PtRuF6 (P312) (on the lattice of NiRuF6) was studied in HSE06, where its magnetic moment per atom equals 0.00 μB/atom.
Fe2Pd3Ni3 (Pmmm) was studied in PBEsol+SOC, where its magnetic moment per atom equals 1.15 μB/atom.